Computed values

We ran DFT-r2SCAN on cobalt substituted for tungsten at the (114)[1-10] symmetrical tilt grain boundary in C11b-structured WSi$_2$ (W substitutional site, 0.6 Å off the boundary plane, 1 solute/0.82 nm²) (remark: not checked against measurements) and found that its solute segregation energy, referenced to a substitutional site in bulk WSi$_2$ (negative values favour segregation) is -1.06 eV. We ran DFT-r2SCAN on Ru substituting for Si at the coincidence interface of tetragonal WSi$_2$(110) with Ti-terminated TiN(111) (on the most strongly compressed Si site, 0.71 nm²/solute, 4:9 matched surface cells, rotated 0.2°, TiN strained by 1.2%/0.4%) (remark: not checked against measurements; an idealized interface, with no sites tried inside the TiN) and found that its solute segregation energy, referenced to a substitutional site in bulk WSi$_2$ (negative values favour segregation) is -1.34 eV. When Mn substituting for Si at the coincidence interface of tetragonal WSi2(110) with Si-terminated 3C-SiC(111) (substituting on the most compressed Si site, one solute atom per 0.71 nm², matched at 4:9 surface cells, rotated by 0.2°, SiC strained by -1.7% and -2.5%) is calculated with DFT-r2SCAN (remark: not checked against measurements; an idealized interface, with no sites tried inside the SiC), the solute segregation energy, referenced to a substitutional site in bulk WSi$_2$ (negative values favour segregation) is 0.65 eV.